r²SCAN run on hexagonal HfInPd(10-10) [P-62m], 6.6 Å thick film finished: surface energy = 1.80 J/m²
HSE run on Pb2TiZrO6 [Pmm2] finished: lattice constant a = 4.005 Å, lattice constant b = 7.924 Å, lattice constant c = 4.365 Å, density = 7.784 g/cm³, mean distance to the nearest neighbour = 2.020 Å, mean distance from Zr to its 6 nearest neighbours = 2.114 Å
DD-r2SCANH run on CdSnCl6 [R-3] finished: theoretical widest gap near the Fermi level = 4.316 eV, theoretical gap between filled and empty levels = 4.316 eV
GGA-PBEsol run on orthorhombic IrLaZn [Pnma] finished: bulk modulus = 108 GPa
GGA-PBEsol run on hexagonal Al3Ir2PdZr3(10-10) [P-62m], 6.2 Å thick film finished: density of states within about 0.2 eV of the Fermi level = 0.944 states/eV per atom
BEEF-vdW run on chromium gallium carbide MAX phase finished: density of states within about 0.4 eV of the Fermi level = 0.929 states/eV per atom
r2SCAN+rVV10 run on trigonal AgPt8(0001) [P-31m], 13.6 Å thick film finished: work function = 5.80 eV
GGA-PBEsol run on tetragonal AsSb4Y5 [I4/mmm] finished: density of states within about 0.2 eV of the Fermi level = 0.146 states/eV per atom